ZrMnCu2 [P4mm, No. 99] by PBE => D(E) averaged from about 0.4 eV below to about 0.4 eV above EF 0.868 states/eV per atom, spin polarization near EF -23.95 %, maximum atom-resolved spin moment 3.385 μ_B
SrFeCO2 [P4/mmm, No. 123], no spin by LDA => D(E) averaged from about 0.4 eV below to about 0.4 eV above EF 0.867 states/eV per atom
NiCo2S4 [Fd-3m], +1.5% biaxial strain in the (001) plane by PBE => D(E) averaged from about 0.4 eV below to about 0.4 eV above EF 0.559 states/eV per atom
HfTiTa2O8 [C222] by r2SCAN (remark: doubtful) => D(E) averaged from about 0.4 eV below to about 0.4 eV above EF 0.272 states/eV per atom, spin polarization near EF 60.23 %